First-principles data

Within DLPNO-CCSD(T)/CBS//B3LYP-D4 plus ωB97M-V/SMD solvation, the solution-phase reaction HF + SiH3Cl → HCl + SiH3F (solvent: water) (1 M undissociated species in pure water, implicit solvent only) (remark: checked against only a few measurements; the continuum hydrates HF too weakly) is found to have a ΔrG(25 °C) of -26.1 kJ/mol.
Within HSE06 on r²SCAN geometries, an O atom (bonded to 1 In and 2 Ga; 2.51 Å from the defect) at an O vacancy holding one H (charge +1; as H on metal; the missing O was bonded to 1 In, 2 Ga and 1 Zn; nearest metals Ga at 1.7 Å, In at 2.5 Å, Ga at 2.6 Å, Zn at 2.7 Å and Ga at 3.4 Å) in underdense amorphous InGaZnO4 of density 5.53 g/cm³ (remark: such values missed their lab check; a learned potential made the glass) is found to have a nuclear quadrupole coupling constant C_Q of ¹⁷O of 5.87 MHz.
Within HSE06 on r²SCAN geometries, an In atom (neighbours O at 2.11, 2.13, 2.18, 2.22, 2.25 and 2.33 Å; nearest metal Zn at 2.98 Å; 5.38 Å from the defect) at an O vacancy (charge +1; the missing O was bonded to 1 In and 2 Zn; nearest metals Zn at 1.7 Å, Zn at 1.9 Å, In at 2.4 Å, In at 3.4 Å and Zn at 3.6 Å) in indium zinc oxide (amorphous, 1 In per 1 Zn) (remark: a learned potential made the glass; it may ionize in a larger cell; this form is never the stable one in HSE06) is found to have a Ns↑ − Ns↓ in the atom's PAW sphere of 0.003 electrons, a p spin population ρp inside the atom's PAW sphere of 0.002 electrons and an atomic d spin population ρd within the PAW radius of 0.001 electrons.
Within ωB97M-V/SMD//B3LYP-D4, the breaking of the silicon-silicon bond in Si(SiH3)2F-SiH3 (a molecular model of silicon) by liquid water (associative pathway in pure water, 3 extra explicit H2O) (remark: this method missed its lab check; the change with temperature is unreliable) is found to have a Gibbs energy of activation at 80 °C taken as the largest increase from the reactants or any preceding minimum of 110.5 kJ/mol, a log10 of the Eyring rate constant per bond (s⁻¹) in pure water at 80 °C of -3.5, a Gibbs energy of activation at 160 °C taken as the largest increase from the reactants or any preceding minimum of 123.2 kJ/mol and a log10 of the Eyring rate constant per bond (s⁻¹) in pure water at 160 °C of -1.9.
Within DFT-r2SCAN, substitutional Cr on the Cu site at the (111) intrinsic stacking fault in copper in #225 (remark: not checked against measurements) is found to have a segregation energy at the site closest to the fault plane (negative = bound) of -0.011 eV.
Within r²SCAN ΔSCF, the Te–Cl complex (Te_Si–Cl_i) in c-silicon (charge +1, atom: Si with 3 Si at 2.33 to 2.37 Å and 1 Te at 2.54 Å, 2.5 Å from the defect) (remark: such values missed their lab check; one k-point can split like atoms by about 0.3 eV; the frozen core may make Si's shifts 10 to 20% too large) is found to have a Si 2p XPS chemical shift relative to the defect-free host of 0.58 eV, a Si 2p initial-state CLS vs. defect-free bulk of 0.72 eV and a final-state relaxation contribution to the Si 2p BE shift from the perfect-lattice value of -0.14 eV.
Within DFT-HSE06, a Ti vacancy defect in tetragonal STO in #140 (charge -1, spin 1/2, about C1 symmetry, nucleus: O with 1 O at 1.32 Å, 1 Ti at 2.39 Å and 4 Sr at 2.74 to 2.84 Å, 1.32 Å from the atom with the most spin) (remark: this charge is never the stable one; the state is in doubt; some of the distortion may be the host's own) is found to have a ¹⁷O principal hyperfine coupling constant (smallest in magnitude) of 33.5 MHz, a principal component of A(¹⁷O) with the second-largest magnitude of 37.0 MHz, a principal component of A(¹⁷O) with the largest absolute value of -191 MHz and a core spin-polarisation contribution to A_iso(¹⁷O) of 61.8 MHz.
Within ωB97X-D3(BJ), gaseous SnFCl (name: chlorofluorotin) is found to have a Hirshfeld charge of the tin atom of 0.57 e, a Hirshfeld charge of the fluorine atom of -0.32 e and a Hirshfeld charge of the chlorine atom of -0.24 e.
Within DFT-r2SCAN, a freestanding [100]-oriented nanowire, 1.17 nm in diameter, of IrAl in #221 (24 atoms/cell, cell formula Al12Ir12) (remark: not checked against measurements) is found to have an energy per atom relative to the bulk crystal at 0 K of 0.725 eV atom⁻¹ and an excess energy per unit nominal surface area at 0 K of 2.53 J/m^2.
Within ωB97X-D3(BJ), gaseous GeMe2I⁻ (singlet, anion of: iododimethylgermanium) is found to have a Hirshfeld charge of the germanium atom of -0.07 e, a charge per CH3 ligand (Hirshfeld) of -0.26 e and a Hirshfeld charge of the iodine atom of -0.42 e.
A full inhibitor layer of tris(dimethylamino)(methyl)silane (bound by SiMe(NMe2)3 + H* → SiC5H15N2* + C2H7N) on amorphous Al2O3 with 7.2 OH per nm² (1.11 nm² cell, 1.8 molecules per nm²) was studied in optB88-vdW//r²SCAN+rVV10 (remark: r2SCAN+rVV10 missed its lab check on layers' densities and losses; one patch of a glass that a learned potential made; the full layer is bonded otherwise than a lone molecule; the slab has a lower form), where its average ΔE of reaction per molecule equals -1.57 eV and its adsorption reaction energy of the weakest-bound molecule in the layer (negative = exothermic) equals -1.53 eV.
Within r²SCAN+rVV10, an Ti adatom on suspended graphene with a double vacancy in which 4 of the edge carbons are substituted by O (initial adsorption site, periodic layer of 70 atoms per supercell) is found to have an adatom-side work function of 3.32 eV.
MoOCl4 adsorbed on a full inhibitor layer of acetic acid (bound by AcOH → C2H3O* + O* + ½ H2; 3.9 per nm²), less one molecule per cell, on bare Mo(110) (1.54 nm² cell) was studied in optB88-vdW//r²SCAN+rVV10 (remark: not checked against measurements), where its molecular adsorption energy, E(surface + molecule) − E(surface) − E(molecule) equals -3.20 eV.
Within HSE06-D3(BJ)//r²SCAN+rVV10 with a ωB97M-V cluster correction, the etch step (*O)3SiF + CF2(g) → (*O)2SiF-CF2-*O (CF2 inserting into the Si-O back bond) on SiO2(101) (α-cristobalite, 4.9 F/nm²) (1.63 nm² surface cell) (remark: r2SCAN+rVV10 missed its lab check on barriers) is found to have a ΔE‡ relative to the adsorbed reactants of 0.79 eV, a saddle-point energy relative to the separated-reactant asymptote of 0.60 eV, an activation energy of the reverse reaction of 1.03 eV and an effective barrier (largest energy rise from an earlier to a later state along the pathway) of 0.79 eV.
Rb4Au7Sn2 in #166 (r2SCAN-relaxed structure) was studied in DFT-r2SCAN, where its specific Sharvin conductance, (0001) plane equals 0.200 ×10¹⁵ S/m², its specific Sharvin conductance, (10-10) plane equals 0.147 ×10¹⁵ S/m², its specific Sharvin conductance, (11-20) plane equals 0.145 ×10¹⁵ S/m² and its specific Sharvin conductance, (10-11) plane equals 0.149 ×10¹⁵ S/m².
the gas-phase reaction BCl2(NHMe) → BHCl2 + HN=CH2 was studied in PBE0-D3(BJ) (remark: not checked against measurements), where its enthalpy change of the reaction at 298 K equals 257.0 kJ/mol and its ΔS_rxn at 298 K and 1 bar equals 161 J/(mol K).
Within r²SCAN+rVV10, Mg-doped monoclinic Hf0.5Zr0.5O2 (P21/c) with Mg on 3.12% of cation sites and charge-compensating vacancies on 1.56% of O sites (on a (111) polar-phase template at 0% epitaxial strain, in its own energetically favored orientation, one Zr16Hf15MgO63 quasirandom configuration) (remark: not checked against measurements; the monoclinic phase is strongly distorted) is found to have an energy relative to the polar orthorhombic Pca2_1 film of 46.7 meV per formula unit.
a stack of SiO2 on Si0.75Ge0.25(110) strained to Si (interface 2) was studied in TASK (remark: one small model of the interface; the same calculation in HSE06 missed its lab check), where its height of the Si0.75Ge0.25 valence band maximum above that of amorphous SiO2 equals 3.63 eV and its electron barrier height from the Si0.75Ge0.25 CBM to the amorphous SiO2 CBM equals 4.05 eV.
Within B2GP-PLYP-D3(BJ)//ωB97X-D3(BJ), gaseous NMe2 (name: dimethylaminyl radical) is found to have an adiabatic electron affinity EA_ad of 0.46 eV.
Ge on Al's site in ScAl7N8 in Cm (an ordered alloy, on the 2a site with 4 N neighbours at a mean 1.91 Å) was studied in G0W0 from r²SCAN + r²SCAN relaxation energies (remark: a charge may not be stable; the host's gap may be too narrow; not converged with the cell's size; not checked against measurements), where its charge-state transition level (1-/2-) referenced to the VBM equals 5.82 eV.
Within DFT-PBEsol, perovskite SrTiO3 with 4 Ca for Sr in 8 formula units (one quasi-random cell, (001) film at +1% biaxial strain, space group Pm, pseudocubic axes a ≤ b) (remark: not checked against measurements; for one orientation of the dopants) is found to have a unit cell parameter a of 3.902 Å, a b lattice parameter of 3.902 Å, a cell length c of 3.814 Å and a cell volume per formula unit of 58.07 Å³.
gaseous BCl3(NHMe2) (name: trichloro(dimethylamine)boron) was studied in B2GP-PLYP-D3(BJ)//ωB97X-D3(BJ) (remark: not checked against measurements; the ion is at best metastable; a dipole-bound anion wouldn't show in this basis), where its adiabatic electron affinity (anion is a weakly bound complex of fragments) equals -0.56 eV.
Within LAK on r²SCAN geometries, an H atom (neighbours Zn at 1.71 Å (which has 4 O), Zn at 1.86 Å (3 O); nearest O at 2.41 and 2.43 Å) with the most spin in its sphere at interstitial H (charge 0; as H on metal; nearest metals Zn at 1.7 Å, Zn at 1.9 Å, Zn at 2.7 Å, In at 2.8 Å and Zn at 2.8 Å) in amorphous InGaZnO_x (In/Ga/Zn molar ratio 1/3/2) (remark: a learned potential made the glass; this form is never the stable one in HSE06) is found to have a Fermi contact term of the ¹H hyperfine interaction of 793 MHz, a smallest-magnitude principal value of the ¹H hyperfine tensor of 791 MHz, an A_mid(¹H) (hyperfine principal value of intermediate magnitude) of 793 MHz and a strongest principal hyperfine coupling to the hydrogen-1 nucleus of 795 MHz.
Within ωB97M-V/SMD//B3LYP-D4, the second intermediate in the aqueous cleavage of the Si-Si bond of SiH2(SiH3)-SiH3 (a cluster model of silicon) by F⁻ with NH4⁺ (3 further explicit waters, etchant at 1 mol/L, its parts already together, associative path; at this point: with the bond broken and a new group on the center) is found to have an IAO partial charge of the central Si of 0.89 e, a leaving-silicon IAO charge of -0.29 e and a Wiberg bond order of the new Si–F bond of 0.56.
the bond-breaking step that turns adsorbed N(CH3)2 into adsorbed CH3NCH2 plus hydrogen adatom on N/Ti-terminated TiN(100) was studied in optB88-vdW//rev-vdW-DF2 (remark: not checked against measurements), where its ΔE of reaction with adsorbates at infinite separation equals 1.01 eV.
Within RPBE//rev-vdW-DF2, the reaction cyclo[CH(SiCl2)CHCHCHCH]* → (Cp)* + SiCl2* on Si-terminated TaSi2(10-12) (remark: not checked against measurements) is found to have a ΔE of reaction with adsorbates at infinite separation of 0.00 eV.
a freestanding Hf0.5Zr0.5O2 membrane with (011) faces and 8 cation layers, derived from the monoclinic P21/c polymorph (alternating Hf and Zr planes, in-plane lattice parameters relaxed, as-cut areas used, clean surfaces) was studied in r²SCAN+rVV10 (remark: this method missed its lab check), where its percentage change from bulk in the separation of cation layers 1 and 2 (labelled from the surface inwards, mean of upper and lower faces) equals -17.3 %, its percentage change from bulk in the separation of cation layers 2 and 3 (labelled from the surface inwards, mean of upper and lower faces) equals 6.0 %, its percentage change from bulk in the separation of cation layers 3 and 4 (labelled from the surface inwards, mean of upper and lower faces) equals -3.0 % and its percentage change from bulk in the separation of cation layers 4 and 5 (labelled from the surface inwards, mean of upper and lower faces) equals 1.6 %.
Within a collision-limit estimate on CCSD(T)//PBE0-D3(BJ) with Lindemann falloff, the gas-phase reaction Rh(EtCp)(chd) → Rh(EtCp) + chd (chd: 1,3-cyclohexadiene) (remark: not checked against measurements; the products need a change of spin) is found to have a log10 of the upper limit to the rate constant in s⁻¹ at 300 °C in 100 Pa of N2 of -11.8.
Within r²SCAN+rVV10, MoO2Cl2 adsorbed on bare TiSi2(001), Strukturbericht type C54 (molecular adsorbate, areal density 0.64 nm⁻²) (remark: partly dissociated, with a bond stretched by over 18%; the thin slab distorts; the surface is metastable, as it has a lower form; at best metastable, as a reacted form is lower in r2SCAN+rVV10) is found to have a shortest bond from adsorbate Mo to surface Ti of 3.05 Å, a shortest bond from adsorbate Cl to surface Ti of 2.42 Å, a shortest bond from adsorbate Mo to surface Si of 2.35 Å, a shortest bond from adsorbate O to surface Ti of 1.87 Å, a shortest bond from adsorbate O to surface Si of 1.75 Å and a largest Mo-O bond length change, adsorbed minus free molecule of 0.452 Å.
Within RPBE, a single Ru adatom at an A step (with a square microfacet), with Ge in every third site of its edge, of Ru(0001) (remark: the same calculation in r2SCAN+rVV10 missed its lab check on metal adatoms; functionals disagree on its spin; the added element's arrangement is assumed) is found to have an adsorption energy at the step foot, relative to the free atom (negative = bound) of -5.646 eV.
polar orthorhombic ZrO2 with Ge substituting for 6.25% of the cations (uniform cation-plane-crossing switching path through Pbcm (oxygen crosses), (001) film, ε_biax = 0%, one quasirandom Zr30Ge2O64 cell) was studied in DFT-PBEsol (remark: not checked against measurements), where its polarization switching barrier equals 149.4 meV per formula unit, its energy difference between the reversed and initial states at fixed dopant positions equals 0.4 meV per formula unit and its Ps along c (ΔP/2) equals 76.1 μC cm⁻².
the gas-phase dissociative ionization e⁻ + GeH3(NH2) → GeH3⁺ + NH2 + 2 e⁻ was studied in r²SCAN-D4//ωB97X-D3(BJ) (remark: not checked against measurements), where its thermochemical threshold at 0 K equals 11.46 eV.